HSE06 predicts that Ca5ZnO6 [C2] has a computed band gap of 4.95 eV.
r2SCAN predicts that the (100) facet of tetragonal intermetallic Sc2AgAl [P4/mmm] has a surface energy per unit area of 1.55 J m-2.
r2SCAN predicts that orthorhombic YCu5Si3 (yttrium copper silicide) [Cmcm] has a ΔHf of -0.29 eV/atom.
r2SCAN gives CoAl6Sn2 [P-62m] a ΔHf of -0.04 eV/atom.
r2SCAN predicts that triclinic Ca3Ga3N5 (calcium gallium nitride) [P-1] has a mass density of 4.37 g/cm^3, a ΔE vs. competing phases of 35 meV/atom and a cohesive energy per atom of 4.36 eV/atom.
PET-MAD predicts that the (011) surface of MnP-type PdGe [Pnma] has an adsorption energy of intact H2O from a machine-learned potential, with geometries optimized by the same potential of -0.18 eV.
PBEsol predicts that the (10-13) facet of hexagonal SrNi2Ge (strontium nickel germanide) [P63/mmc] (spin-paired calculation) has a work function of 3.47 eV.
r2SCAN gives the (10-11) facet of hexagonal intermetallic HfTi2 [P6/mmm] a r2SCAN molecular adsorption energy of H2O of -1.01 eV.
r2SCAN+rVV10 predicts that rhombohedral intermetallic Cs2Pd2Au [R-3m] has a volume of 40.0 Å^3/atom.
r2SCAN+rVV10 gives orthorhombic RbBa2As5 (rubidium barium arsenide) [Cmc21] a mass density of 5.00 g/cm^3, a ΔE vs. competing phases of -11 meV/atom and a cohesive energy per atom of 3.48 eV/atom.
r2SCAN+rVV10 gives monoclinic CaLaMgO6Ta [Pc] an energy of the next band above the CBM at the same k-point, relative to the CBM of 0.22 eV, a minimum splitting between the top two valence bands near the VBM of 0.00 eV, a hole effective mass in the lightest direction of 5.01 m_e, an effective hole mass mh* along the direction of largest mass of 8.99 m_e, an energy separation between the VBM and the opposite-spin valence band edge of 0.00 eV and a VB1–VB2 splitting at the VBM of 0.12 eV.
r2SCAN gives an interstitial Cl atom (Cl_i) in monoclinic V5C2 (vanadium carbide) [C2/c] (remark: with one C atom pushed out of its site) a change in cell volume induced by one extra chlorine atom of 13.3 Å³.